wurtzite GaN (P63mc), Fe on Ga's site next to S on N's site, charge 0, spin 2, about Cs symmetry, nucleus: Fe with 3 N at 1.97 to 2.05 Å and 1 S at 2.29 Å, part of the defect and with the most spin; r2SCAN on HSE06 geometries; local spin population from Voronoi analysis: 3.472 electrons
tetragonal rutile SnO2, oxygen-site nitrogen paired with oxygen-site nitrogen, charge +2, spin 1, about C1 symmetry, nucleus: Sn with 5 O at 2.01 to 2.06 Å and 1 N at 2.34 Å, 2.34 Å from the atom with the most spin; PBEsol on HSE06 geometries; local spin population from Voronoi analysis: 0.040 electrons
4H-SiC, silicon-site scandium paired with silicon-site boron, 4H polytype, charge -1, spin 1/2, on the hexagonal site of Si and the quasi-cubic site of Si, about Cs symmetry, nucleus: Sc with 5 C at 2.09 to 2.81 Å, part of the defect, 2.15 Å from the atom with the most spin; DD-PBE0 on HSE06 geometries; local spin population from Voronoi analysis: 0.107 electrons
o-HfO2 (Pca2_1), hafnium-site titanium paired with hafnium-site scandium, charge 0, spin 1/2, about C1 symmetry, nucleus: Sc with 7 O at 2.05 to 2.38 Å, part of the defect, 2.38 Å from the atom with the most spin; HSE06 (remark: a lower, rearranged state exists; the electron may be partly the host's own); local spin population from Voronoi analysis: -0.006 electrons; local s-channel spin population (PAW-sphere projection): -0.001 electrons; p-projected spin magnetization within the atom's PAW sphere: -0.001 electrons; d-orbital spin population in the atom's PAW sphere: -0.005 electrons
alpha-Al2O3 (R-3c), Mo on Al's site, charge 0, spin 3/2, about C3 symmetry, nucleus: Al with 6 O at 1.82 to 1.99 Å, 3.27 Å from the atom with the most spin, mean of 3 alike; PBEsol on HSE06 geometries; local spin population from Voronoi analysis: 0.006 electrons
sinoite (Si2N2O), silicon-site cobalt, charge -1, spin 2, about C1 symmetry, nucleus: Si with 1 O at 1.59 Å and 3 N at 1.73 to 1.74 Å, 3.16 Å from the atom with the most spin; r2SCAN on HSE06 geometries; local spin population from Voronoi analysis: 0.014 electrons
zinc-blende InP, phosphorus-on-indium antisite paired with phosphorus-site carbon, charge 0, spin 1/2, about Cs symmetry, nucleus: P with 1 P at 2.37 Å and 3 In at 2.60 to 2.67 Å, 3.8 Å from the atom with the most spin, mean of 2 alike; DD-PBE0 on HSE06 geometries; local spin population from Voronoi analysis: 0.083 electrons
C-type Y2O3, yttrium-site hafnium paired with yttrium-site germanium, charge -1, spin 1/2, on the Y site with 6 O at a mean 2.28 Å and the Y site with 6 O at a mean 2.28 Å, about C1 symmetry, nucleus: O with 3 Y at 2.14 to 2.21 Å, 3.39 Å from the atom with the most spin; r2SCAN on HSE06 geometries; local spin population from Voronoi analysis: 0.027 electrons